* [Co(C₂H₈N₂)(H₂O)₄]2+ in water, octahedral, quartet, ligand bound by 2 amine N; ligand, in any protonation state: ethylenediamine: B3LYP-D4/C-PCM with no outer waters bond length from Co to the ligand's amine N 2.140 Å, shortest bond length from Co to water 2.146 Å, longest bond length from Co to water 2.162 Å